DFT results

Crystal  Symmetry  System  Method  Result
Pb2GeO4  Fddd  -  PBEsol  energy of formation -1.41 eV/atom
NaK2P  P63mc  -  PBEsol  volume 31.2 Å³/atom
Zn2BaO3  Immm  -  MACE-MPA-0 (machine-learned potential)  bulk modulus 105 GPa
Rb2SrSnTe4  I-42m  (001) surface, 8.0 Å film  PBEsol  surface energy 0.45 J/m2